First-principles data

formula; symmetry; theory; remark; bulk modulus B_0 [GPa]
SrPb2O2Br2; C2/m; rVV10; -; 27
barium palladium hydride (BaPdH2); R-3m; BEEF-vdW; -; 27
Sr2PdAg intermetallic; R3m; GGA-PBEsol; -; 24
SrHgAsH; P3m1; MACE-MPA-0+D3(BJ) (machine-learned potential); -; 50
Ti2TaCu3 intermetallic; Pmmm; HSE; doubtful: it relaxed to a cell whose proportions differ from the given one's by over 8%; 144
K4H4TeSSe2; Cm; HSE12s; -; 12
CsKRb2Mg4P4; I4mm; HSE; -; 25
CaRuSn intermetallic; P4/nmm; HSE; -; 61
copper iron antimonide (CuFeSb); P4/nmm; PET-OMat-S (machine-learned potential); -; 92
tantalum vanadium molybdenum oxide (TaV2MoO6); R3; SevenNet-l3i5 (machine-learned potential); -; 142
barium strontium oxide (Ba2SrO3); Immm; BEEF-vdW; -; 70
Co4Nb3V intermetallic; I4/mmm; GGA-PBEsol; -; 228
Ta2VIr3Rh3Zn3; Imm2; MACE-MPA-0 (machine-learned potential); -; 245
caesium hexafluoroosmate(V); R-3; GGA-PBEsol; -; 10
ZnVO3; Cmcm; GGA-PBEsol; -; 130
InSb2O4Br; P4/mmm; GGA-PBEsol; -; 83
YCuAg intermetallic; C2/m; MACE-MPA-0 (machine-learned potential); -; 75
KYPo2; P63/mmc; PET-MAD-S 1.6 (machine-learned potential); -; 30
HgCd3S2Te2; P3m1; SevenNet-l3i5 (machine-learned potential); -; 40
MoNi3 intermetallic; Pmmm; GGA-PBEsol; -; 249
barium bismuth oxide (BaBi2O6); P-31m; GGA-PBEsol; -; 75
silver calcium cobalt hydride (AgCaCoH6); F-43m; LDA; -; 77
calcium bismuth sulfide (CaBi2S4); R-3m; rev-vdW-DF2; -; 37
magnesium hafnium nitride (MgHf3N); Pm-3m; N12; -; 150